Calculated properties

At the WC level, LiRhPtBi in F-43m (external pressure of 6 GPa) (remark: doubtful: the average over energy may be far from the value at the Fermi level itself, and can even change the other way) shows a density of states within about 0.2 eV of the Fermi energy of 0.872 states/eV per atom. According to PBEsol, WMoN in R3m has a density of states within about 0.2 eV of the Fermi energy of 0.547 states/eV per atom and an average Fermi velocity of 4.050 10⁵ m/s.